Simulation summary

When Zr$_2$Al$_3$ (Fdd2) is calculated with DFT-PBEsol, the electronic DOS in a window of about ±0.2 eV centered on the Fermi energy is 0.570 states/eV per atom.

We ran DFT (r2SCAN) on a film with its surfaces parallel to the (100) planes of VRh$_2$ (about 10 Å thick, with Ni for the outermost Rh) and found that its electronic DOS in a window of about ±0.2 eV centered on the Fermi energy is 1.018 states/eV per atom.

When Sc$_3$HfSn$_2$C$_2$ (P3m1) is calculated with r²SCAN+SOC, the electronic DOS in a window of about ±0.2 eV centered on the Fermi energy is 0.324 states/eV per atom.

When Mn$_3$Co (P6$_3$/mmc) is calculated with DFT (LDA), the electronic DOS in a window of about ±0.2 eV centered on the Fermi energy is 1.130 states/eV per atom.

We ran HSE03 on a (100)-oriented surface of CoNi$_2$Au$_3$Sn$_6$ (C2/m) (19.0 Å film) and found that its electronic DOS in a window of about ±0.2 eV centered on the Fermi energy is 0.448 states/eV per atom.

When the (110) surface of Ni5Ge (Cmme) (6.0 Å film) is calculated with HSEsol, the electronic DOS in a window of about ±0.2 eV centered on the Fermi energy is 0.271 states/eV per atom, the near-E$_F$ spin polarization is -13.13 % and the largest atomic spin magnetic moment is 0.973 μ_B.

We ran vdW-DF3-opt2 on the (100) surface of WPtAu (P4/nmm) (9.7 Å film) and found that its electronic DOS in a window of about ±0.2 eV centered on the Fermi energy is 0.573 states/eV per atom.

We ran r²SCAN+rVV10 on the (11-20) surface of LiReO3 (R3c) (5.1 Å film) and found that its electronic DOS in a window of about ±0.2 eV centered on the Fermi energy is 0.343 states/eV per atom.

We ran DFT (LDA) on a (0001)-oriented surface of NiSn$_3$ (P6$_3$/m) (7.9 Å film) (remark: doubtful) and found that its electronic DOS in a window of about ±0.2 eV centered on the Fermi energy is 0.554 states/eV per atom.

When a film with its surfaces parallel to the (11$\bar{2}$0) planes of Y$_3$C$_2$ (about 7 Å thick) is calculated with DFT-PBEsol, the electronic DOS in a window of about ±0.2 eV centered on the Fermi energy is 0.409 states/eV per atom.

When a (11$\bar{2}$0)-oriented surface of Zr$_3$MoAl$_2$N$_2$ (P3m1) (4.8 Å film) is calculated with DFT (LDA), the electronic DOS in a window of about ±0.2 eV centered on the Fermi energy is 0.627 states/eV per atom.

When a (010)-oriented surface of TiW$_3$ (Immm) (8.9 Å film) is calculated with HSEsol, the electronic DOS in a window of about ±0.2 eV centered on the Fermi energy is 0.729 states/eV per atom.

We ran hybrid DFT (HSE06) on a (110)-oriented surface of SrY$_3$In$_2$ (Pmc2$_1$) (9.3 Å film) and found that its electronic DOS in a window of about ±0.2 eV centered on the Fermi energy is 0.622 states/eV per atom.

When the (101) surface of Sc2BiO2 (I4/mmm) (7.0 Å film) is calculated with DFT (r2SCAN) (remark: doubtful), the electronic DOS in a window of about ±0.2 eV centered on the Fermi energy is 0.205 states/eV per atom.

When a (010)-oriented surface of Sc$_6$Sb$_5$Se (C2/m) (6.1 Å film) is calculated with hybrid DFT (HSE06), the electronic DOS in a window of about ±0.2 eV centered on the Fermi energy is 0.429 states/eV per atom.

When a (100)-oriented surface of MgCoB (P4/nmm) (10.5 Å film) is calculated with DFT (r2SCAN), the electronic DOS in a window of about ±0.2 eV centered on the Fermi energy is 0.234 states/eV per atom.